Relaxed structures from a DFT study of C on N's site at the threading edge (a-type) dislocation in AlN (P63mc)

They can include metastable forms and reference structures, such as a clean host or a free molecule. Learned potentials proposed many of the starting structures, and made any amorphous part.

The defect in the dipole's cell (Al340CN339, charge +1, net moment 0.7 μB), relaxed in r2SCAN:
680
Lattice="26.4386 0 -0.0002 1.6211 26.9622 -0.0001 0 0 9.9566" pbc="T T T"
Al 22.187 16.169 0.005
Al 20.43 21.885 0.022
Al 23.912 21.872 0.02
N 8.98 9.064 1.824
N 18.919 0.205 1.899
N 22.19 0.178 1.898
N 15.621 0.343 1.899
N 25.486 0.264 1.897
N 2.372 0.421 1.896
N 12.299 0.537 1.9
N 5.699 0.586 1.898
N 8.998 0.647 1.9
N 20.569 2.829 1.894
N 23.811 2.842 1.894
N 0.646 2.94 1.895
N 17.322 2.901 1.896
N 3.962 3.103 1.897
N 14.032 3.059 1.899
N 7.325 3.302 1.901
N 10.68 3.278 1.901
N 19.005 5.516 1.892
N 22.19 5.481 1.89
N 25.384 5.528 1.892
N 15.799 5.632 1.897
N 2.172 5.654 1.897
N 12.524 5.841 1.906
N 5.468 5.872 1.906
N 8.98 6.253 1.93
N 20.657 8.18 1.883
N 23.727 8.182 1.883
N 17.609 8.278 1.884
N 26.782 8.285 1.883
N 3.339 8.479 1.879
N 14.619 8.462 1.881
N 11.745 8.737 1.857
N 6.209 8.766 1.855
N 19.207 10.942 1.877
N 22.19 10.87 1.876
N 25.177 10.942 1.877
N 1.68 11.142 1.878
N 16.268 11.138 1.879
N 4.584 11.391 1.871
N 13.366 11.376 1.873
N 7.482 11.632 1.858
N 10.476 11.624 1.858
N 20.715 13.588 1.871
N 23.663 13.584 1.87
N 17.809 13.81 1.878
N 26.573 13.804 1.876
N 3.044 14.048 1.876
N 14.9 14.045 1.877
N 11.973 14.248 1.871
N 5.977 14.252 1.87
N 8.977 14.32 1.868
N 22.188 16.201 1.858
N 25.037 16.441 1.871
N 19.34 16.456 1.873
N 1.494 16.709 1.878
N 16.445 16.718 1.88
N 4.448 16.895 1.876
N 13.496 16.899 1.877
N 7.459 16.991 1.875
N 10.49 16.993 1.875
N 20.929 19.116 1.876
N 23.448 19.105 1.871
N 18.114 19.37 1.873
N 26.253 19.352 1.871
N 2.811 19.522 1.879
N 15.123 19.539 1.88
N 5.879 19.633 1.881
N 12.066 19.643 1.881
N 8.975 19.676 1.881
N 23.959 21.84 1.934
N 20.385 21.856 1.935
N 27.321 22.048 1.899
N 17.033 22.085 1.9
N 4.152 22.208 1.892
N 13.784 22.242 1.893
N 7.374 22.302 1.889
N 10.577 22.315 1.89
N 22.171 24.468 1.903
N 25.502 24.546 1.903
N 18.842 24.589 1.904
N 2.401 24.717 1.897
N 15.516 24.787 1.898
N 5.707 24.872 1.894
N 12.234 24.925 1.896
N 8.978 24.953 1.894
Al 22.188 20.698 2.313
Al 18.934 2.012 2.474
Al 22.19 1.984 2.474
Al 15.652 2.147 2.475
Al 25.464 2.064 2.475
Al 2.332 2.215 2.475
Al 12.328 2.345 2.476
Al 5.67 2.39 2.475
Al 8.999 2.463 2.475
Al 20.589 4.626 2.476
Al 23.795 4.638 2.476
Al 0.583 4.732 2.477
Al 17.379 4.699 2.477
Al 3.856 4.891 2.48
Al 14.129 4.853 2.48
Al 7.221 5.094 2.497
Al 10.794 5.066 2.504
Al 19.102 7.31 2.48
Al 22.192 7.274 2.479
Al 25.286 7.321 2.48
Al 1.914 7.444 2.482
Al 16.045 7.425 2.482
Al 4.905 7.635 2.482
Al 13.057 7.611 2.482
Al 7.719 7.933 2.486
Al 10.225 7.91 2.484
Al 20.679 9.966 2.48
Al 23.703 9.968 2.48
Al 17.68 10.07 2.48
Al 26.707 10.076 2.48
Al 3.217 10.277 2.477
Al 14.736 10.264 2.478
Al 6.114 10.542 2.474
Al 11.837 10.521 2.473
Al 8.977 10.766 2.474
Al 22.189 12.64 2.48
Al 19.204 12.72 2.48
Al 25.176 12.718 2.48
Al 1.663 12.937 2.476
Al 16.282 12.935 2.477
Al 4.573 13.18 2.474
Al 13.374 13.169 2.475
Al 7.493 13.385 2.476
Al 10.459 13.379 2.476
Al 20.699 15.339 2.485
Al 23.675 15.334 2.484
Al 17.811 15.598 2.478
Al 26.567 15.589 2.477
Al 3.031 15.841 2.475
Al 14.911 15.841 2.476
Al 5.979 16.027 2.475
Al 11.968 16.025 2.476
Al 8.975 16.092 2.475
Al 22.185 17.909 2.484
Al 19.425 18.224 2.478
Al 24.946 18.205 2.475
Al 1.381 18.5 2.475
Al 16.552 18.512 2.476
Al 4.38 18.68 2.474
Al 13.561 18.686 2.474
Al 7.438 18.774 2.473
Al 10.51 18.775 2.473
Al 18.629 21.13 2.45
Al 25.72 21.105 2.451
Al 2.572 21.3 2.467
Al 15.355 21.321 2.467
Al 5.79 21.417 2.47
Al 12.157 21.429 2.471
Al 8.977 21.462 2.471
Al 23.852 23.646 2.467
Al 20.484 23.663 2.465
Al 27.214 23.838 2.469
Al 17.133 23.881 2.47
Al 4.09 23.997 2.471
Al 13.843 24.036 2.472
Al 7.358 24.093 2.472
Al 10.598 24.108 2.472
Al 22.171 26.292 2.47
Al 18.869 26.401 2.471
Al 25.473 26.354 2.472
Al 2.362 26.511 2.473
Al 15.547 26.591 2.472
Al 5.685 26.668 2.472
Al 12.249 26.728 2.473
Al 8.979 26.755 2.472
N 7.693 7.846 4.341
N 10.253 7.829 4.342
N 8.976 10.735 4.331
N 22.184 17.876 4.322
N 24.945 18.197 4.348
N 18.931 2.034 4.386
N 22.191 2.006 4.384
N 25.466 2.089 4.384
N 2.335 2.246 4.385
N 15.647 2.173 4.387
N 5.676 2.421 4.391
N 12.319 2.374 4.391
N 8.998 2.488 4.392
N 20.59 4.64 4.38
N 17.381 4.714 4.382
N 23.795 4.654 4.38
N 0.581 4.751 4.381
N 3.854 4.915 4.387
N 14.129 4.874 4.388
N 7.239 5.13 4.395
N 10.763 5.108 4.396
N 19.105 7.31 4.372
N 22.192 7.278 4.372
N 25.283 7.323 4.371
N 1.902 7.438 4.369
N 16.056 7.417 4.37
N 4.88 7.611 4.362
N 13.081 7.587 4.364
N 20.676 9.96 4.368
N 23.705 9.963 4.367
N 17.673 10.057 4.368
N 26.713 10.064 4.367
N 14.729 10.242 4.367
N 3.223 10.257 4.366
N 6.119 10.513 4.354
N 11.832 10.492 4.356
N 22.188 12.632 4.363
N 19.192 12.706 4.364
N 25.187 12.705 4.364
N 1.676 12.918 4.366
N 16.269 12.915 4.367
N 13.361 13.147 4.364
N 4.586 13.159 4.362
N 7.5 13.365 4.352
N 10.45 13.358 4.353
N 20.691 15.325 4.359
N 23.681 15.32 4.358
N 17.807 15.583 4.366
N 26.572 15.574 4.364
N 3.037 15.823 4.366
N 14.905 15.822 4.368
N 5.985 16.014 4.363
N 11.962 16.01 4.363
N 8.975 16.081 4.361
N 19.429 18.22 4.352
N 1.373 18.489 4.37
N 16.56 18.499 4.372
N 4.376 18.675 4.371
N 13.565 18.678 4.372
N 7.437 18.772 4.37
N 10.512 18.772 4.37
N 22.198 20.686 4.389
N 18.635 21.117 4.392
N 25.707 21.092 4.392
N 2.56 21.307 4.385
N 15.366 21.325 4.386
N 5.785 21.428 4.38
N 12.162 21.437 4.38
N 8.978 21.472 4.378
N 20.484 23.695 4.392
N 23.846 23.673 4.392
N 17.132 23.901 4.388
N 27.211 23.86 4.387
N 4.089 24.02 4.384
N 7.359 24.114 4.382
N 10.599 24.126 4.382
N 13.843 24.055 4.385
N 22.17 26.315 4.39
N 18.864 26.427 4.389
N 25.474 26.379 4.388
N 2.364 26.541 4.386
N 15.541 26.618 4.388
N 5.689 26.697 4.386
N 8.98 26.779 4.386
N 12.247 26.752 4.387
Al 12.538 5.844 4.942
Al 5.451 5.876 4.94
Al 8.978 6.291 4.863
Al 8.979 9.011 4.948
Al 20.955 19.077 4.915
Al 23.427 19.061 4.916
Al 18.917 0.232 4.963
Al 22.191 0.206 4.963
Al 25.489 0.295 4.962
Al 15.616 0.371 4.962
Al 2.375 0.452 4.962
Al 5.7 0.611 4.96
Al 12.294 0.561 4.96
Al 8.997 0.666 4.96
Al 20.57 2.848 4.962
Al 17.322 2.922 4.962
Al 23.812 2.864 4.962
Al 0.645 2.965 4.961
Al 3.961 3.128 4.959
Al 14.031 3.081 4.96
Al 7.325 3.324 4.953
Al 10.677 3.303 4.953
Al 19.01 5.525 4.961
Al 22.19 5.492 4.962
Al 25.379 5.539 4.96
Al 15.811 5.639 4.957
Al 2.16 5.664 4.956
Al 20.657 8.177 4.966
Al 23.726 8.179 4.965
Al 17.612 8.269 4.966
Al 26.779 8.278 4.965
Al 14.626 8.446 4.965
Al 3.332 8.464 4.964
Al 6.211 8.736 4.956
Al 11.744 8.709 4.957
Al 19.199 10.927 4.969
Al 22.19 10.858 4.969
Al 25.184 10.927 4.968
Al 1.69 11.122 4.965
Al 16.258 11.117 4.966
Al 4.596 11.369 4.963
Al 13.354 11.353 4.963
Al 7.492 11.606 4.962
Al 10.464 11.598 4.962
Al 20.706 13.567 4.972
Al 23.671 13.563 4.972
Al 17.793 13.786 4.967
Al 26.588 13.781 4.966
Al 3.061 14.025 4.965
Al 14.884 14.021 4.965
Al 5.991 14.233 4.964
Al 11.959 14.228 4.965
Al 8.977 14.306 4.963
Al 22.187 16.18 4.976
Al 19.334 16.433 4.968
Al 25.043 16.418 4.968
Al 1.504 16.687 4.966
Al 16.434 16.694 4.967
Al 4.456 16.881 4.967
Al 13.487 16.883 4.967
Al 7.462 16.983 4.965
Al 10.487 16.984 4.966
Al 26.247 19.335 4.964
Al 18.12 19.354 4.966
Al 2.808 19.518 4.968
Al 15.126 19.533 4.969
Al 5.878 19.635 4.967
Al 12.067 19.643 4.967
Al 8.975 19.678 4.966
Al 20.351 21.913 4.979
Al 23.963 21.882 4.97
Al 17.032 22.11 4.969
Al 27.318 22.075 4.968
Al 4.15 22.228 4.965
Al 7.374 22.318 4.964
Al 10.577 22.329 4.964
Al 13.785 22.258 4.965
Al 22.169 24.503 4.968
Al 18.835 24.622 4.967
Al 25.504 24.578 4.966
Al 2.403 24.748 4.964
Al 15.512 24.814 4.964
Al 5.709 24.898 4.963
Al 12.232 24.945 4.962
Al 8.979 24.974 4.962
N 11.746 8.737 6.835
N 6.208 8.767 6.833
N 8.98 9.064 6.802
N 4.584 11.392 6.85
N 7.482 11.632 6.836
N 10.476 11.625 6.837
N 20.716 13.587 6.848
N 23.662 13.583 6.847
N 11.974 14.248 6.849
N 5.977 14.252 6.848
N 8.977 14.32 6.846
N 22.188 16.206 6.834
N 20.977 19.137 6.798
N 23.402 19.122 6.798
N 26.221 19.352 6.85
N 18.919 0.204 6.877
N 22.19 0.177 6.876
N 15.622 0.342 6.878
N 25.485 0.263 6.876
N 2.372 0.421 6.874
N 12.299 0.537 6.878
N 5.699 0.586 6.876
N 8.998 0.647 6.878
N 20.569 2.829 6.872
N 23.811 2.842 6.872
N 0.645 2.939 6.874
N 17.322 2.901 6.874
N 3.962 3.103 6.876
N 14.032 3.059 6.877
N 7.325 3.301 6.88
N 10.68 3.278 6.88
N 19.005 5.516 6.87
N 22.19 5.481 6.869
N 25.384 5.528 6.87
N 15.799 5.632 6.876
N 2.172 5.654 6.875
N 12.524 5.841 6.884
N 5.468 5.872 6.884
N 8.98 6.253 6.909
N 20.657 8.18 6.861
N 23.727 8.182 6.861
N 17.609 8.278 6.862
N 26.782 8.285 6.861
N 3.339 8.479 6.857
N 14.619 8.463 6.859
N 19.207 10.943 6.855
N 22.19 10.869 6.854
N 25.176 10.942 6.855
N 1.68 11.143 6.856
N 16.269 11.139 6.857
N 13.366 11.377 6.851
N 17.811 13.812 6.856
N 26.571 13.806 6.855
N 3.043 14.049 6.854
N 14.902 14.046 6.856
N 25.029 16.444 6.85
N 19.348 16.46 6.853
N 1.488 16.71 6.856
N 16.45 16.719 6.857
N 4.446 16.896 6.854
N 13.498 16.899 6.855
N 7.458 16.992 6.853
N 10.491 16.993 6.853
N 18.145 19.372 6.852
N 2.8 19.521 6.858
N 15.134 19.539 6.859
N 5.876 19.633 6.859
N 12.069 19.643 6.86
N 8.975 19.675 6.86
N 23.943 21.837 6.863
N 20.392 21.855 6.864
N 27.317 22.046 6.874
N 17.036 22.083 6.876
N 4.15 22.207 6.869
N 13.786 22.242 6.87
N 7.374 22.301 6.868
N 10.577 22.315 6.868
N 22.17 24.468 6.884
N 25.5 24.543 6.88
N 18.843 24.586 6.881
N 2.401 24.716 6.874
N 15.516 24.787 6.876
N 5.707 24.871 6.872
N 12.235 24.924 6.874
N 8.978 24.953 6.873
Al 22.182 20.748 7.397
Al 18.63 21.136 7.446
Al 25.716 21.113 7.441
Al 2.57 21.301 7.447
Al 15.356 21.321 7.449
Al 5.789 21.417 7.449
Al 12.157 21.429 7.45
Al 8.977 21.462 7.45
Al 23.85 23.642 7.448
Al 27.214 23.837 7.449
Al 4.089 23.996 7.45
Al 7.358 24.093 7.45
Al 18.934 2.012 7.453
Al 22.19 1.984 7.453
Al 15.652 2.147 7.453
Al 25.463 2.063 7.453
Al 2.332 2.215 7.454
Al 12.328 2.344 7.454
Al 5.67 2.39 7.453
Al 8.999 2.462 7.454
Al 20.589 4.625 7.455
Al 23.795 4.638 7.455
Al 0.583 4.732 7.456
Al 17.379 4.698 7.456
Al 3.856 4.891 7.458
Al 14.129 4.852 7.458
Al 7.221 5.094 7.476
Al 10.794 5.066 7.482
Al 19.102 7.31 7.458
Al 22.192 7.274 7.457
Al 25.286 7.32 7.458
Al 1.914 7.444 7.46
Al 16.045 7.425 7.46
Al 4.905 7.635 7.46
Al 13.057 7.611 7.461
Al 7.719 7.933 7.464
Al 10.225 7.91 7.462
Al 20.679 9.966 7.458
Al 23.703 9.967 7.458
Al 17.68 10.071 7.458
Al 26.707 10.076 7.458
Al 3.216 10.278 7.456
Al 14.736 10.264 7.456
Al 6.114 10.543 7.452
Al 11.837 10.521 7.452
Al 8.977 10.767 7.452
Al 22.189 12.638 7.459
Al 19.205 12.72 7.459
Al 25.175 12.718 7.458
Al 1.662 12.938 7.455
Al 16.284 12.936 7.455
Al 4.572 13.181 7.453
Al 13.375 13.17 7.453
Al 7.493 13.385 7.454
Al 10.459 13.38 7.454
Al 20.701 15.335 7.464
Al 23.672 15.33 7.464
Al 17.815 15.6 7.458
Al 26.563 15.591 7.457
Al 3.028 15.842 7.454
Al 14.914 15.842 7.454
Al 5.978 16.028 7.454
Al 11.969 16.025 7.454
Al 8.975 16.092 7.454
Al 22.185 17.894 7.499
Al 19.446 18.222 7.461
Al 24.926 18.201 7.461
Al 1.368 18.5 7.454
Al 16.564 18.512 7.455
Al 4.375 18.681 7.452
Al 13.566 18.686 7.453
Al 7.437 18.774 7.451
Al 10.512 18.775 7.452
Al 20.485 23.661 7.45
Al 17.132 23.881 7.45
Al 13.843 24.036 7.45
Al 10.598 24.108 7.45
Al 22.171 26.293 7.452
Al 18.869 26.4 7.452
Al 25.473 26.352 7.452
Al 2.361 26.51 7.451
Al 15.547 26.59 7.451
Al 5.685 26.668 7.451
Al 12.249 26.728 7.451
Al 8.978 26.754 7.451
N 25.283 7.322 9.35
N 1.902 7.438 9.347
N 16.056 7.417 9.349
N 4.88 7.612 9.34
N 13.081 7.587 9.342
N 7.693 7.847 9.319
N 10.253 7.829 9.32
N 20.676 9.96 9.346
N 23.706 9.962 9.346
N 17.673 10.056 9.346
N 26.713 10.064 9.345
N 14.729 10.242 9.345
N 3.223 10.257 9.344
N 6.118 10.514 9.332
N 11.832 10.492 9.335
N 8.976 10.735 9.309
N 22.188 12.631 9.342
N 19.192 12.704 9.342
N 25.187 12.704 9.342
N 1.675 12.919 9.344
N 16.27 12.916 9.345
N 13.361 13.147 9.342
N 4.585 13.159 9.341
N 7.5 13.365 9.331
N 10.45 13.359 9.331
N 20.689 15.32 9.336
N 23.682 15.316 9.335
N 17.809 15.585 9.344
N 26.569 15.578 9.342
N 3.036 15.824 9.345
N 14.906 15.822 9.346
N 5.984 16.014 9.341
N 11.962 16.011 9.341
N 8.975 16.081 9.34
N 22.182 17.867 9.324
N 19.441 18.225 9.326
N 24.927 18.207 9.325
N 1.368 18.489 9.346
N 16.563 18.499 9.347
N 4.374 18.675 9.349
N 13.566 18.678 9.349
N 7.437 18.772 9.348
N 10.512 18.772 9.348
N 18.931 2.033 9.364
N 22.192 2.005 9.363
N 25.466 2.09 9.362
N 2.336 2.246 9.364
N 15.647 2.172 9.366
N 5.676 2.421 9.369
N 12.319 2.374 9.37
N 8.998 2.488 9.37
N 20.59 4.64 9.358
N 17.381 4.713 9.36
N 23.795 4.654 9.358
N 0.581 4.751 9.36
N 3.854 4.915 9.365
N 14.129 4.874 9.366
N 7.24 5.13 9.373
N 10.763 5.108 9.374
N 19.105 7.31 9.35
N 22.192 7.277 9.35
N 18.63 21.126 9.377
N 25.718 21.104 9.375
N 2.562 21.308 9.364
N 15.365 21.326 9.365
N 5.785 21.428 9.358
N 12.162 21.437 9.358
N 8.978 21.472 9.356
N 20.477 23.695 9.373
N 23.859 23.678 9.372
N 17.129 23.903 9.367
N 27.215 23.863 9.365
N 4.09 24.021 9.362
N 7.36 24.114 9.361
N 10.599 24.126 9.361
N 13.843 24.055 9.363
N 22.17 26.315 9.369
N 18.863 26.425 9.368
N 25.477 26.38 9.366
N 2.365 26.542 9.364
N 15.54 26.618 9.367
N 5.69 26.698 9.364
N 8.98 26.779 9.364
N 12.246 26.752 9.365
C 22.176 20.744 9.461
Al 8.978 6.291 9.842
Al 18.916 0.229 9.941
Al 22.192 0.204 9.94
Al 25.489 0.295 9.94
Al 15.617 0.37 9.94
Al 2.375 0.453 9.94
Al 5.701 0.611 9.939
Al 12.295 0.561 9.939
Al 8.997 0.666 9.938
Al 20.57 2.848 9.94
Al 17.322 2.921 9.94
Al 23.812 2.864 9.94
Al 0.645 2.965 9.939
Al 3.961 3.128 9.937
Al 14.031 3.081 9.938
Al 7.325 3.324 9.931
Al 10.677 3.303 9.932
Al 19.01 5.525 9.94
Al 22.19 5.491 9.94
Al 25.38 5.539 9.939
Al 15.811 5.639 9.936
Al 2.16 5.665 9.935
Al 12.538 5.844 9.92
Al 5.451 5.876 9.918
Al 20.657 8.176 9.944
Al 23.726 8.179 9.944
Al 17.611 8.269 9.944
Al 26.779 8.278 9.943
Al 14.626 8.446 9.943
Al 3.332 8.464 9.942
Al 6.211 8.736 9.935
Al 11.744 8.709 9.935
Al 8.979 9.011 9.926
Al 19.199 10.926 9.947
Al 22.19 10.857 9.948
Al 25.184 10.927 9.947
Al 1.69 11.123 9.943
Al 16.258 11.117 9.944
Al 4.595 11.369 9.941
Al 13.354 11.354 9.941
Al 7.492 11.606 9.94
Al 10.464 11.598 9.94
Al 17.794 13.787 9.945
Al 26.587 13.783 9.945
Al 3.06 14.026 9.943
Al 14.884 14.021 9.943
Al 5.991 14.233 9.942
Al 11.959 14.228 9.943
Al 8.977 14.306 9.941
Al 19.337 16.437 9.946
Al 25.038 16.424 9.946
Al 1.502 16.688 9.945
Al 16.436 16.696 9.946
Al 4.456 16.881 9.945
Al 13.488 16.883 9.945
Al 7.462 16.983 9.943
Al 10.487 16.984 9.944
Al 20.956 19.092 9.949
Al 23.416 19.084 9.946
Al 26.242 19.342 9.941
Al 18.123 19.36 9.942
Al 2.805 19.519 9.946
Al 15.128 19.533 9.946
Al 5.877 19.635 9.945
Al 12.068 19.643 9.945
Al 8.975 19.678 9.944
Al 17.039 22.108 9.947
Al 27.315 22.075 9.947
Al 4.15 22.228 9.944
Al 7.374 22.318 9.942
Al 10.577 22.329 9.942
Al 13.786 22.258 9.944
Al 22.17 24.496 9.94
Al 18.839 24.615 9.943
Al 25.503 24.575 9.943
Al 2.404 24.749 9.943
Al 15.512 24.813 9.942
Al 5.71 24.898 9.941
Al 12.232 24.945 9.941
Al 8.979 24.974 9.94
Al 20.705 13.565 9.952
Al 23.672 13.562 9.952
